LDA gives HfTi2Al4 intermetallic in #139 (remark: doubtful: it includes the strain energy of another functional's geometry) a formation energy of -0.39 eV/atom.
HSE06 predicts that the (11-20) surface of Ga4BP5 in R3m (5.6 Å film) has an E_surf of 0.73 J/m^2.
GGA-PBEsol predicts that a slab model of the (001) surface of magnesium cadmium oxide MgCd4O5 (~9 Å thick, outermost Cd replaced by Ca) has a calculated minimum direct energy gap of 1.836 eV.
GGA-PBEsol predicts that TaVSi2As2 in #99 has a density of states within about 0.4 eV of the Fermi energy of 0.282 states/eV per atom.
HSE06 predicts that a slab model of the (100) surface of Ba2Ag intermetallic (~12 Å thick, outermost Ag replaced by Cd) has an electron work function of 2.73 eV.
GAM gives P(N) (site 3 of 5) in Hf3Nb4C2N5 in #1 (substitution level 1/10) (remark: doubtful: it includes the strain energy of another functional's geometry) a substitution energy E_sub of 2.37 eV.
r²SCAN gives a slab model of the (100) surface of barium cobalt nickel phosphide BaCoNiP2 (~8 Å thick, outermost Ba replaced by Eu) a density of states within about 0.2 eV of the Fermi energy of 0.554 states/eV per atom, a spin polarization near the Fermi level of 41.03 % and a maximum site-projected spin moment of 6.897 μB.
GGA-PBEsol predicts that V(Ir)⁰ in IrCo intermetallic in #141 (cell size N_atoms = 36) has a density of states within about 0.4 eV of the Fermi energy of 1.320 states/eV per atom, a spin polarization near the Fermi level of -15.25 % and a maximum site-projected spin moment of 1.144 μB.
GGA-PBEsol gives the zirconium iridium phosphide Zr2IrP in #11 a density of states within about 0.2 eV of the Fermi energy of 0.731 states/eV per atom.
r²SCAN+D3(BJ) predicts that HfZr2CN2 in #139 has a formation energy of -1.76 eV/atom.
r²SCAN predicts that BaMg2Bi2 intermetallic in #139 has an electron band mass of 0.28 mₑ.
PET-OMAD-S (machine-learned potential) gives B5N4P in I-4 an elastic stiffness constant C44 of 333.8 GPa, a Poisson's ratio (Hill) of 0.136, a hardness (Vickers, empirical estimate) of 42.28 GPa, an aggregate compressional wave velocity VP of 14.04 km/s, a transverse elastic wave velocity in the polycrystal of 9.118 km/s and a Debye temperature from elastic constants of 1560 K.
GGA-PBEsol predicts that Au(Mg) (next to 2 Ga, 8 Mg and 2 Zn) in Mg6ZnGa intermetallic in #69 (substitution level 1/24) (remark: doubtful: it relaxed to a cell whose proportions differ from the given one's by over 8%) has a density of states within about 0.4 eV of the Fermi energy of 0.394 states/eV per atom.
LDA predicts that an atomically thin sheet of LiH2N in #15 (2-layer-thick film) has a directional harmonic mean hole mass ⟨1/mh*⟩⁻¹ of 0.905 mₑ.
r²SCAN predicts that Pb4Hg4Se7S in #156 has an average volume per atom of 29.7 Å³/atom.
LDA predicts that Sc(Y) in Y4PdGa12 intermetallic in #229 (x_Sc = 25%) has a density of states within about 0.4 eV of the Fermi energy of 0.259 states/eV per atom.
r²SCAN predicts that Mg3La2Zn3 in R3m has a calculated bandgap energy of 0.00 eV.
SCAN predicts that a (010)-oriented Bi4S5Se surface in #12 (4.0 Å slab) has a conduction band minimum below the vacuum level of 4.23 eV.
HSE12s predicts that V(Sc)⁰ in Sc2CoAl3 intermetallic in #194 (cell size N_atoms = 36) has a density of states within about 0.4 eV of the Fermi energy of 0.383 states/eV per atom.
r²SCAN gives TiV2 in Fd-3m a density of states within about 0.4 eV of the Fermi energy of 2.230 states/eV per atom.
BEEF-vdW predicts that a (100)-oriented surface of dysprosium copper arsenide DyCuAs2 in #129 (3.9 Å slab) (remark: doubtful: it includes the strain energy of another functional's geometry) has an E_surf of 0.85 J/m^2.
r²SCAN gives Hg4Zn3Cd3S6Te4 in #8 an average volume per atom of 27.3 Å³/atom.
SevenNet-l3i5 (machine-learned potential) predicts that a neutral Rh vacancy in RhNiCu2 in R-3m (36-atom cell, from the pure elements) has a ΔEf of 1.24 eV.
r²SCAN gives a (111)-oriented vacancy-ordered double perovskite Cs2TeCl6 surface (18.1 Å slab) an average nearest-neighbor distance ⟨dNN⟩ of 2.806 Å, a film thickness t from the outermost nuclear positions of 15.16 Å and a minimum distance between any two atoms of 2.545 Å.